crystal, symmetry, case, method, result
Cd2Hg2STe3, "P3m1, #156", (0001) plane strained biaxially by -0.5%, r2SCAN, a 4.509 Å; c lattice constant 14.87 Å; volumetric mass density 6.600 g/cc; avg. NN distance r_NN 2.727 Å; minimum first-shell distance around Hg 2.687 Å; maximum first-shell Hg–neighbour separation r_max 2.849 Å
Cd3Hg3TeS3Se2, "Cm, #8", -, SevenNet-l3i5 (machine-learned potential), arithmetic mean of the Voigt and Reuss shear moduli 13.58 GPa; isotropic Young's modulus in the Voigt–Reuss–Hill (VRH) scheme 37.09 GPa; Poisson's ratio ν_H in the Hill approximation 0.365; longitudinal sound velocity v_l (polycrystalline) 3.205 km s⁻¹; isotropic aggregate V_S 1.477 km s⁻¹; θ_D from the mean sound velocity 160.6 K